Simulation summary

We ran SevenNet-l3i5 (machine-learned potential) on a lutetium-on-strontium substitution (LuSr) (site 1 of 2) in monoclinic Sr6S5Se in C2/m, #12 (sublattice concentration 1/24) and found that its substitution energy is 0.14 eV. When the (100) face of orthorhombic InAu3Sn in Pmmn, #59 (7.4-Å-thick slab) is calculated with r2SCAN, the surface energy γ is 0.64 J/m2. When InAl3As3Sb in Cm is calculated with PBEsol, the hole effective mass mh* harmonically averaged over directions is 0.161 m_0, the Voigt–Reuss–Hill shear modulus is 32.96 GPa, the E_Hill is 84.13 GPa, the polycrystalline Poisson's ratio ν (Hill average) is 0.276 and the HV (empirical estimate) is 4.977 GPa. We ran PBEsol on neutral copper on the aluminum site (CuAl) (site 1 of 4) in triclinic Co3Cu3Al8 in P-1, #2 (28-atom supercell) (remark: doubtful: it relaxed to a cell whose proportions differ from the given one's by over 8%) and found that its electronic DOS in a window of about ±0.4 eV centered on the Fermi energy is 0.437 states/eV per atom. We ran r2SCAN on a rhenium-on-molybdenum substitution (ReMo) in hexagonal TaWMo2Co12 in P-6m2, #187 (sublattice concentration 1/6) and found that its electronic DOS in a window of about ±0.4 eV centered on the Fermi energy is 0.659 states/eV per atom, its spin polarization near the Fermi level is -4.36 %, its M_tot per cell is 20.19 μ_B and its largest local magnetic moment (spin contribution) is 0.834 μ_B. When the (110) face of tetragonal HfPdCu in P4/mmm, #123 (7.1-Å-thick slab) is calculated with vdW-DF-C09 (remark: doubtful: it includes the strain energy of another functional's geometry), the surface energy γ is 2.10 J/m2. We ran r2SCAN on a neutral Mg-on-La antisite in MgLa2TiO6 in C2/m (30-atom cell) and found that its M_tot per cell is 1 μ_B and its largest local magnetic moment (spin contribution) is 0.447 μ_B. When the (100) face of tetragonal PtNi8 in I4/mmm, #139 (15.0-Å-thick slab) is calculated with HSEsol (remark: doubtful: the cells may be in different spin or electronic states, so their differences needn't come from the stated change), the electronic DOS in a window of about ±0.2 eV centered on the Fermi energy is 0.213 states/eV per atom, the spin polarization near the Fermi level is -6.45 % and the largest local magnetic moment (spin contribution) is 1.129 μ_B. We ran PBEsol on LaIrGe in P213 and found that its polycrystalline Poisson's ratio ν (Hill average) is 0.451, its polycrystalline longitudinal sound velocity is 3.597 km s⁻¹, its isotropic aggregate VS is 1.071 km s⁻¹ and its Debye temperature from elastic constants is 128.9 K. We ran HSE06 on tetragonal Ba3Pt4Sn4 in I-42m, #121 and found that its electronic DOS in a window of about ±0.4 eV centered on the Fermi energy is 0.546 states/eV per atom. We ran r2SCAN on the (11-20) face of hexagonal KTe in P6_3/mmc, #194 (5.6-Å-thick slab) and found that its theoretical VBM–CBM gap is 1.30 eV. We ran r2SCAN+SOC on Pt substituting for Pd (next to 7 Au and 3 Pd) in BaPd5Au7 in Imm2 (20% Pt) and found that its electronic DOS in a window of about ±0.4 eV centered on the Fermi energy is 0.488 states/eV per atom. We ran HSE06+D3 on a 2D slab of rhombohedral HfSHBr in R3m, #160 (1 ML) (remark: doubtful) and found that its CBM depth below vacuum is 3.87 eV. We ran PBEsol on the (11-20) face of hexagonal NbRuGe in P-6m2, #187 (6.4-Å-thick slab) and found that its surface energy γ is 2.49 J/m2. We ran PBEsol on an arsenic-on-nitrogen substitution (AsN) in rhombohedral AgNCO in R-3, #148 (sublattice concentration 1/12) and found that its substitution energy is 2.12 eV. When the (110) face of tetragonal NaCuC2 in P4/mmm, #123 (10.5-Å-thick slab) is calculated with r2SCAN, the CBM depth below vacuum is 3.84 eV.